Calculated properties

TiCu3Zn (space group Cmcm, #63), (001) slab
functional: r2SCAN meta-GGA
work function φ: 4.5 eV

gurimite (barium orthovanadate), gap: HSE06
functional: the Bethe-Salpeter equation (on r2SCAN's bands)
lowest singlet exciton binding energy from the Bethe–Salpeter equation: 2.170 eV
E(first non-dark singlet) − E(S1): 91 meV
singlet–triplet energy gap ΔEST: 346.3 meV